Formula & Symmetry & System & Method & Remark & Result \\
\hline
zincite (ZnO) & - & Zn-site Ru, total spin moment of 4 μB in the +2 charge state and 5 μB in the +1 charge state, with a metastable structure in the +2 charge state & DD-r²SCAN & a lower electronic state was found; one vibration describes it poorly; such values missed their lab check & Huang–Rhys factor S for relaxation in charge state +2 from the geometry of charge state +1 38; energy of the effective phonon mode at charge +2, 1D configuration coordinate for the +2/+1 transition 40 meV; Huang–Rhys factor S for relaxation in charge state +1 from the geometry of charge state +2 53; energy of the effective phonon mode at charge +1, 1D configuration coordinate for the +2/+1 transition 38 meV \\
alpha-Al2O3 & R-3c & Hf on Al's site next to interstitial H, net spin 1 μB at charge -1 and 0 μB at charge -2, in a metastable form at charge -1 & DFT-r2SCAN & one vibration describes it poorly; such values missed their lab check & Huang–Rhys factor S for relaxation in charge state -1 from the geometry of charge state -2 52; energy of the effective phonon mode at charge -1, 1D configuration coordinate for the -1/-2 transition 27 meV; Huang–Rhys factor S for relaxation in charge state -2 from the geometry of charge state -1 34; energy of the effective phonon mode at charge -2, 1D configuration coordinate for the -1/-2 transition 41 meV; emission bandwidth at 0 K for hole capture by a center of charge -2 0.58 eV \\
low quartz (SiO2) & - & H-F pair (H_{i}–F_{O}), total magnetic moment 1 μB for q = +1 and 0 μB for q = 0 & DD-r²SCAN & one charge is never the lowest (negative U); one vibration describes it poorly; such values missed their lab check & Huang–Rhys factor S for relaxation in charge state +1 from the geometry of charge state 0 44; energy of the effective phonon mode at charge +1, 1D configuration coordinate for the +1/0 transition 51 meV; Huang–Rhys factor S for relaxation in charge state 0 from the geometry of charge state +1 82; energy of the effective phonon mode at charge 0, 1D configuration coordinate for the +1/0 transition 52 meV; 0 K emission peak width (FWHM) for capture of a CBM electron by the +1 charge state 0.67 eV \\